DFT results

Q: What does GGA-PBEsol give for magnesium nitride (Mg3N2) (P63/mmc, No. 194)?
A: The GH is 73.69 GPa, the Young's modulus (Voigt–Reuss–Hill average) is 181.6 GPa, the single-crystal elastic constant C11 is 211.2 GPa, the single-crystal elastic constant C12 is 94.27 GPa and the single-crystal elastic constant C13 is 48.88 GPa.

Task: estimate the GGA-PBEsol result for Cu2CdIn2Se5 (Cm).
Answer: GH 20.66 GPa, Young's modulus (Voigt–Reuss–Hill average) 55.63 GPa, Hill-averaged Poisson ratio 0.346, polycrystalline longitudinal elastic wave velocity vl 3.901 km s⁻¹, polycrystalline shear wave velocity 1.892 km s⁻¹ and elastic-constant Debye temperature TD 216.9 K

Task: estimate the PET-OMAD-S (machine-learned potential) result for BaNiBr6 (R-3m, No. 166).
Answer: GH 11.27 GPa, Young's modulus (Voigt–Reuss–Hill average) 29.50 GPa, single-crystal elastic constant C11 31.32 GPa, single-crystal elastic constant C12 17.20 GPa, single-crystal elastic constant C13 20.98 GPa and single-crystal elastic constant C33 64.74 GPa

Task: estimate the MACE-MPA-0 (machine-learned potential) result for Nb2MoRu4Ag (P4/mmm, No. 123) (remark: doubtful: it relaxed to a cell whose proportions differ from the given one's by over 8%).
Answer: GH 71.19 GPa, Young's modulus (Voigt–Reuss–Hill average) 194.5 GPa, single-crystal elastic constant C11 335.2 GPa, single-crystal elastic constant C12 163.6 GPa, single-crystal elastic constant C13 225.2 GPa and single-crystal elastic constant C33 280.6 GPa

Task: estimate the PET-OMat-S (machine-learned potential) result for CoZn8 (P-62m).
Answer: GH 21.64 GPa, Young's modulus (Voigt–Reuss–Hill average) 59.28 GPa, single-crystal elastic constant C11 127.3 GPa, single-crystal elastic constant C12 68.79 GPa, single-crystal elastic constant C13 51.94 GPa and single-crystal elastic constant C33 95.63 GPa

Task: estimate the SevenNet-0 (machine-learned potential) result for AlNbRu4Co2 (Pmm2, No. 25) (remark: doubtful: it relaxed to a cell whose proportions differ from the given one's by over 8%).
Answer: GH 29.78 GPa, Young's modulus (Voigt–Reuss–Hill average) 85.38 GPa, Hill-averaged Poisson ratio 0.434, polycrystalline longitudinal elastic wave velocity vl 5.103 km s⁻¹, polycrystalline shear wave velocity 1.746 km s⁻¹ and elastic-constant Debye temperature TD 247.4 K

Task: estimate the PET-OMat-S (machine-learned potential) result for V5Al (C2/m, No. 12).
Answer: GH 36.29 GPa, Young's modulus (Voigt–Reuss–Hill average) 101.1 GPa, Hill-averaged Poisson ratio 0.393, polycrystalline longitudinal elastic wave velocity vl 6.039 km s⁻¹, polycrystalline shear wave velocity 2.535 km s⁻¹ and elastic-constant Debye temperature TD 355.8 K

Task: estimate the rev-vdW-DF2 result for Bi2S2Te (R3m).
Answer: GH 21.71 GPa, Young's modulus (Voigt–Reuss–Hill average) 54.01 GPa, single-crystal elastic constant C11 85.40 GPa, single-crystal elastic constant C12 23.17 GPa and single-crystal elastic constant C13 21.52 GPa

Q: What does GGA-PBEsol give for americium triiodide (AmI3) (P63/m, No. 176)?
A: The GH is 10.86 GPa, the Young's modulus (Voigt–Reuss–Hill average) is 27.69 GPa, the single-crystal elastic constant C11 is 26.49 GPa, the single-crystal elastic constant C12 is 11.12 GPa, the single-crystal elastic constant C13 is 20.43 GPa and the single-crystal elastic constant C33 is 43.33 GPa.

Q: What does GGA-PBEsol give for HfNb2N (P4/nmm, No. 129)?
A: The GH is 64.80 GPa, the Young's modulus (Voigt–Reuss–Hill average) is 176.3 GPa, the single-crystal elastic constant C11 is 290.0 GPa, the single-crystal elastic constant C12 is 166.7 GPa, the single-crystal elastic constant C13 is 163.3 GPa and the single-crystal elastic constant C33 is 327.7 GPa.

Q: What does GGA-PBEsol give for β-RbCuC2?
A: The GH is 15.92 GPa, the Young's modulus (Voigt–Reuss–Hill average) is 41.27 GPa, the single-crystal elastic constant C11 is 28.32 GPa, the single-crystal elastic constant C12 is 15.54 GPa and the single-crystal elastic constant C13 is 0.52 GPa.

Q: What does MACE-MPA-0 (machine-learned potential) give for MoNi3 (R-3m, No. 166) (lattice fixed to that of MoPd3)?
A: The GH is 20.51 GPa, the Young's modulus (Voigt–Reuss–Hill average) is 48.56 GPa, the single-crystal elastic constant C11 is 74.38 GPa, the single-crystal elastic constant C12 is 35.82 GPa, the single-crystal elastic constant C13 is 0.69 GPa and the single-crystal elastic constant C33 is 36.56 GPa.

Task: estimate the PET-OMat-S (machine-learned potential) result for BaMnOsO6 (P-31m).
Answer: GH 22.49 GPa, Young's modulus (Voigt–Reuss–Hill average) 59.98 GPa, largest normal-mode wavenumber at the simulation cell's Brillouin-zone center 624.0 cm-1, energy relative to the P312 ordering 114.0 meV per atom, Hill-averaged Poisson ratio 0.333 and polycrystalline longitudinal elastic wave velocity vl 3.954 km s⁻¹

Q: What does GFN1-xTB (tight binding) give for Pb3HgTe4 (P-1, No. 2) (ordered P-1 structure) (remark: doubtful)?
A: The GH is 40.81 GPa, the Young's modulus (Voigt–Reuss–Hill average) is 105.7 GPa, the largest normal-mode wavenumber at the simulation cell's Brillouin-zone center is 156.8 cm-1, the Hill-averaged Poisson ratio is 0.295, the polycrystalline longitudinal elastic wave velocity vl is 3.867 km s⁻¹ and the polycrystalline shear wave velocity is 2.085 km s⁻¹.

Task: estimate the PET-MAD-S 1.6+D3(BJ) (machine-learned potential) result for Ca2Al2Se5 (P-3m1, No. 164).
Answer: GH 21.09 GPa, Young's modulus (Voigt–Reuss–Hill average) 53.54 GPa, single-crystal elastic constant C11 83.24 GPa, single-crystal elastic constant C12 29.79 GPa, single-crystal elastic constant C13 18.58 GPa and single-crystal elastic constant C33 56.76 GPa

Task: estimate the GGA-PBEsol result for Mg4SSeTe2 (P-4m2).
Answer: GH 13.53 GPa, Young's modulus (Voigt–Reuss–Hill average) 36.77 GPa, single-crystal elastic constant C11 67.63 GPa, single-crystal elastic constant C12 27.16 GPa and single-crystal elastic constant C13 38.24 GPa